Crystal, Space group, System, Theory, Remark, "Interatomic distance d_C–O from the defect C, averaged over 2 adjacent O atoms [angstrom]", net spin magnetic moment [μ_B]
ZrHfO₄, Pc, "C_O-La_Zr complex, polar o-phase, alternating Hf/Zr (001) layers, q = +1, 4-coordinate O site, defect point group C1", r²SCAN, the structure may be metastable in r2SCAN, 1.505, 0